Computed values

Task: estimate the transition-state theory on HSE06-D3(BJ)//r2SCAN+rVV10 result for tetraisopropoxohafnium adsorbed on a full inhibitor layer of (dimethylamino)trimethylsilane (bound by SiMe3(NMe2) + H* → SiC3H9* + C2H7N; 2.5 per nm²) on amorphous HfO2 with 6.7 OH/nm² (1.19 nm² supercell, gas pressure 10 Pa) (remark: not checked against measurements; crowded by its periodic images; one patch of a glass that a learned potential made; with estimated vibrations).
Answer: log10 of the equilibrium fractional coverage by the intact molecule, ignoring reactions (250 °C) -5.5

Q: What does transition-state theory on rev-vdW-DF2//r2SCAN+rVV10 give for the reaction [C8H18O3P]* + Ru(tmm)(CO)3 → [C8H18O3P]Ru(tmm)(CO)2* + CO (Ru(tmm)(CO)3 = tricarbonyl(trimethylenemethane)ruthenium) at a full inhibitor layer of octylphosphonic acid (bound by OctPO3H2 → PC8H18O3* + ½ H2; 5.0 per nm²), less one molecule per cell, on TiN (100), bare (1.78 nm² supercell, gas pressure 10 Pa) (remark: not checked against measurements; from a constrained structure, not a true saddle; its electronic state is in doubt; the final products' energy is unknown; with estimated vibrations)?
A: The log10 of the net rate per site in s⁻¹, ignoring competing reactions (150 °C) is -45.8, the log10 of the net rate per site in s⁻¹, ignoring competing reactions (250 °C) is -37.5 and the log10 of the net rate per site in s⁻¹, ignoring competing reactions (350 °C) is -31.8.